DFT results

## Zr4C3N(100) surface [Pm-3m], outermost layer Zr2C2, subsurface Zr2CN
r²SCAN results
vacuum work function: 3.53 eV

## FeAl3Si2 [Pbcn], (001) surface, ending in Al over Si
r²SCAN results
vacuum work function: 4.30 eV

## LaFe2Ge2(101) surface [I4/mmm], outermost layer a half layer of La, subsurface Fe
r²SCAN results
vacuum work function: 2.49 eV

## BaPd3Cu2(10-11) surface [P6/mmm], outermost layer a half layer of Cu, subsurface BaPd2
r²SCAN results
vacuum work function: 3.41 eV

## SrPd2GaAl(101) surface [P4/nmm], outermost layer 2 Sr, subsurface PdGa
r²SCAN results
vacuum work function: 2.21 eV

## Sc4Rh2Pd(0001) surface [R-3m], outermost layer Sc, subsurface Rh
r²SCAN results
vacuum work function: 2.77 eV

## BaCu2Ga(0001) surface [R-3m], outermost layer Cu, subsurface Ga
r²SCAN results
vacuum work function: 4.58 eV

## CaCr2P2(103) surface [I4/mmm], outermost layer Cr, subsurface P
r²SCAN results
vacuum work function: 3.81 eV